Calculated properties

HSE06 gives C2H12F6N6Zr in P-1 a calculated smallest valence-to-conduction band separation at the same k-point of 6.59 eV and a calculated Eg^SOC of 6.57 eV.

r2SCAN+U predicts that MgCrBO4 in Pnma has an electron band mass of 8.20 m_e.

r2SCAN+U gives MnWO3 in R-3 a modulus of rigidity of 49.8 GPa, an elastic modulus of 136 GPa, a Poisson coefficient of 0.36, a density ρ of 8.10 g/cc, a bulk modulus of elasticity of 161 GPa and an A^U of 0.25.

r2SCAN gives Sn3InSr2 in Cm a DOS at EF with SOC of 0.45 per eV per atom.

r2SCAN predicts that CaZn4Sn3 in P4/mmm has a spectral reflectance R(λ) at 450 nm of 64 %, a spectral reflectance R(λ) at 550 nm of 59 %, a spectral reflectance R(λ) at 633 nm of 56 % and a spectral reflectance R(λ) at 650 nm of 56 %.

GW (G0W0@r2SCAN) gives La2OSeF2 in R-3m a calculated E_gap of 4.48 eV.

r2SCAN+rVV10 predicts that RbLiPbS2 in C2/m has a ⟨V_Bader⟩(Rb) of 28.9 Å³, a ⟨V_Bader⟩(Li) of 3.5 Å³, a ⟨V_Bader⟩(Pb) of 34.3 Å³ and a ⟨V_Bader⟩(S) of 36.8 Å³.

r2SCAN predicts that Sn3ZnCa2 in P63/mmc has an EFG tensor eigenvalue Vzz for Ca of 0.73 ×10²¹ V/m², an EFG asymmetry (Ca) of 0.00, a magnitude of the Ca quadrupole coupling constant of 0.719 MHz, a highest-frequency Ca NQR line of 0.154 MHz, an EFG tensor eigenvalue Vzz for Zn of 8.91 ×10²¹ V/m² and an EFG asymmetry (Zn) of 0.00.

r2SCAN+SOC predicts that PbZnSe2O8 in R-3 has a r2SCAN-calculated gap including spin-orbit effects of 3.68 eV.

r2SCAN+rVV10 predicts that Rb3LiNp2Se6 in C2/m has a ⟨V_Bader⟩(Rb) of 28.3 Å³, a ⟨V_Bader⟩(Li) of 4.5 Å³, a ⟨V_Bader⟩(Np) of 20.5 Å³ and a ⟨V_Bader⟩(Se) of 38.7 Å³.

r2SCAN predicts that Pa2BeSi3 in Pmm2 has a mean atomic volume of 17.8 Å3/atom.

r2SCAN predicts that Cu3Ca2Si5 in Ibam has a reflection dip wavelength λ_dip of 700 nm and a reflectance R(λ_dip) of 47 %.

HSE06 predicts that MnBaS2 in Pnma has a calculated E_gap of 2.82 eV.

HSE06 predicts that KAlF4 in P21/m has a calculated smallest valence-to-conduction band separation at the same k-point of 9.42 eV and a calculated Eg^SOC of 9.42 eV.

r2SCAN+rVV10 gives UPaPbS6 in P-31c a magnetization M of 0.00 Bohr magnetons per atom.

r2SCAN shifted to the HSE06 gap gives YAlO3 in Cmcm a RI at 589 nm (along a) of 1.80, a refractive index n along [010] at λ = 589 nm of 1.80 and a real part of the refractive index for E ∥ c at 589 nm of 1.79. Experiment gives YAlO3 (Pnma) a refractive index of 1.938 (at 589 nm) and a refractive index of 1.97 (mean index).

r2SCAN gives Ga2Rh2La in I4/mmm a modulus of rigidity of 46.8 GPa, an elastic modulus of 123 GPa, a Poisson coefficient of 0.31, a density ρ of 8.54 g/cc, a bulk modulus of elasticity of 108 GPa and an A^U of 0.31.

r2SCAN+U gives Na3Co2SbO6 in C2/m an electron occupation of the 2p subshell per oxygen atom of 5.2 and an oxygen 2p band centre (filled states only, valence band top at zero) of -3.08 eV.

r2SCAN gives NiFeHf4P2 in Pm a mean net atomic charge of Hf from Bader analysis of 1.50 e, a mean net atomic charge of Fe from Bader analysis of -1.23 e, a mean net atomic charge of Ni from Bader analysis of -1.39 e and a mean net atomic charge of P from Bader analysis of -1.69 e.

r2SCAN+rVV10 predicts that Mo2Te3Se in Pm has a free-carrier plasma frequency of 1.40 eV, an rms Fermi velocity ⟨v_F²⟩^(1/2) of 3.06 ×10⁵ m/s, a λ × ρ0 of 80.9 ×10⁻¹⁶ Ω m², a lowest free-carrier plasma energy of 0.61 eV, a largest principal plasma frequency of 1.70 eV and a ρ × λ (best axis) of 53.8 ×10⁻¹⁶ Ω m².

r2SCAN+rVV10 gives InZnKBr4 in P21/m a mean net atomic charge of K from Bader analysis of 0.85 e, a mean net atomic charge of Zn from Bader analysis of 0.99 e, a mean net atomic charge of In from Bader analysis of 0.77 e and a mean net atomic charge of Br from Bader analysis of -0.65 e.

r2SCAN predicts that GdIn in P4/mmm has a modulus of rigidity of 22.5 GPa, an elastic modulus of 59.8 GPa, a Poisson coefficient of 0.33, a density ρ of 8.40 g/cc, a bulk modulus of elasticity of 57.7 GPa and an A^U of 7.6.

r2SCAN predicts that Au2PtY3 in P4/mmm has a free-carrier plasma frequency of 5.50 eV, an rms Fermi velocity ⟨v_F²⟩^(1/2) of 6.42 ×10⁵ m/s, a λ × ρ0 of 11.3 ×10⁻¹⁶ Ω m², a lowest free-carrier plasma energy of 4.98 eV, a largest principal plasma frequency of 5.74 eV and a ρ × λ (best axis) of 10.3 ×10⁻¹⁶ Ω m².

r2SCAN+rVV10 gives KAgSn2Br6 in P1 a calculated smallest valence-to-conduction band separation at the same k-point of 2.76 eV and a calculated Eg^SOC of 2.63 eV.